Simulation summary

DFT (r2SCAN) gives an O atom (neighbours Ga at 1.83 Å (which has 3 O), Zn at 1.99 Å (3 O), In at 2.13 Å (5 O); 2.75 Å from the defect) at an O vacancy holding one H (charge -1; as H on metal; the missing O was bonded to 1 In, 2 Ga and 1 Zn; nearest metals Ga at 1.9 Å, Ga at 2.2 Å, In at 2.3 Å, Ga at 2.9 Å and Zn at 3.0 Å) in amorphous InGaZnO$_4$ with a low mass density of 4.75 g cm⁻³ (remark: not checked against measurements; a learned potential made the glass; metals trap two of the electrons, and in HSE06 such forms are almost never as stable as charge +1; without the cell's charged background, about 0.2 eV higher per unit of positive charge; with the core hole its sign may differ) an initial-state ΔBE(O 1s) vs. the O mean in the defect-free film of -0.38 eV and an initial-state O 1s core-level shift (CLS) from the same atom's binding energy in the pristine structure of -1.09 eV.